formula; case; functional; remark; result
isolated slab with 6 metal-atom layers built from bulk P21/c HfO2 in the (010) orientation; with 2 HF taken up on each face per 26 Å² cell; one-shot HSE06 on r²SCAN+rVV10 orbitals and geometries; "this method missed its lab check; sensitive to the arrangement of H; the k-mesh can miss a band edge"; bulk-referenced ionization potential (average of the two surfaces) 8.29 eV
a free-standing (100) film of 8 cation layers cut from tetragonal (P42/nmc) ZrO2; indexed on a 3.6 × 3.6 × 5.2 Å cell, at +1.5% biaxial strain, bare; r²SCAN+rVV10; "the same calculation in HSE06 missed its lab check; it may have no barrier to the lower form; only metastable; the k-mesh can miss a band edge"; bulk-referenced ionization potential (average of the two surfaces) 7.00 eV
freestanding (110)-oriented tetragonal Hf0.5Zr0.5O2 (P42/nmc) thin film with a thickness of 7 cation layers; indexed on a 3.6 × 3.6 × 5.2 Å cell, Hf and Zr in alternate planes, bare; one-shot HSE06 on r²SCAN+rVV10 orbitals and geometries; "not checked against measurements; the film left that phase as it relaxed, and what it became depends on the search; the k-mesh can miss a band edge"; "E_vac − E_VBM at the surface with the higher E_vac 8.23 eV; ionization energy of the surface with the lower vacuum level 8.13 eV; electron affinity referenced to the higher of the slab's two vacuum levels 2.91 eV; electron affinity relative to the lower of the film's two vacuum levels 2.80 eV; computed energy band gap (counting any surface states) 5.32 eV"
3-cation-layer rutile (P42/mnm) TiO2(100) slab in vacuum; bare; one-shot HSE06 on r²SCAN+rVV10 orbitals and geometries; "not checked against measurements; the k-mesh can miss a band edge"; VBM depth below the mean vacuum level of the two faces 8.82 eV